amorphous SiO2 with 4.1 OH per nm², reaction Mo(CO)6 → Mo(CO)5* + CO at a full inhibitor layer of trimethoxy(propyl)silane (bound by Si(nPr)(OMe)3 + H* → SiC5H13O2* + CH4O; 2.8 per nm²), less one molecule per cell,, 1.45 nm² cell, gas at 10 Pa | transition-state theory on rev-vdW-DF2//r²SCAN+rVV10 (remark: not checked against measurements; one patch of a glass that a learned potential made; the slab has a lower form; with estimated vibrations) | log10 of the net rate per site in s⁻¹ at 150 °C, ignoring competing reactions: -9.8 | log10 of the net rate per site in s⁻¹ at 250 °C, ignoring competing reactions: -8.1 | log10 of the net rate per site in s⁻¹ at 350 °C, ignoring competing reactions: -6.9
amorphous Si3N4 with 4.3 NH2 and 4.3 NH per nm², reaction NH2* + PhCOOH → C7H5O2* + NH3 (PhCOOH = benzoic acid), 1.16 nm² cell, gas at 10 Pa | transition-state theory on optB88-vdW//r²SCAN+rVV10 (remark: r2SCAN+rVV10 missed its lab check on sticking probabilities; its edge-sharing tetrahedra may be unusually reactive; one patch of a glass that a learned potential made; the slab has a lower form) | log10 of the net rate per site in s⁻¹ at 150 °C, ignoring competing reactions: 1.8 | log10 of the net rate per site in s⁻¹ at 250 °C, ignoring competing reactions: 1.7 | log10 of the net rate per site in s⁻¹ at 350 °C, ignoring competing reactions: 1.2 | log10 of the net rate per site in s⁻¹ at 450 °C, ignoring competing reactions: 0.9
bare ruthenium(0001), reaction [C6H6N]* + RuCpEt(CO)2 → [C6H6N]Ru(C5H5)Et(CO)* + CO (RuCpEt(CO)2 = dicarbonyl(cyclopentadienyl)(ethyl)ruthenium) at a full inhibitor layer of aniline (bound by aniline → C6H6N* + ½ H2; 1.9 per nm²), 1.57 nm² cell, gas at 10 Pa | transition-state theory on r²SCAN+rVV10 (remark: not checked against measurements; with estimated vibrations) | log10 of the net rate per site in s⁻¹ at 150 °C, ignoring competing reactions: -18.0 | log10 of the net rate per site in s⁻¹ at 250 °C, ignoring competing reactions: -12.1 | log10 of the net rate per site in s⁻¹ at 350 °C, ignoring competing reactions: -8.3
amorphous Al<sub>2</sub>O<sub>3</sub> with 7.2 OH/nm², reaction O-[C2H5]* + MoO2Cl2 → O-MoOCl2(O[C2H5])* at a full inhibitor layer of iodoethane (bound by EtI + H* → C2H5* + HI; 4.5 per nm²), less one molecule per cell,, 1.11 nm² cell, gas at 10 Pa | transition-state theory on rev-vdW-DF2//r²SCAN+rVV10 (remark: not checked against measurements; one patch of a glass that a learned potential made; the slab has a lower form; with estimated vibrations) | log10 of the net rate per site in s⁻¹ at 250 °C, ignoring competing reactions: -16.2 | log10 of the net rate per site in s⁻¹ at 400 °C, ignoring competing reactions: -12.8 | log10 of the net rate per site in s⁻¹ at 550 °C, ignoring competing reactions: -10.6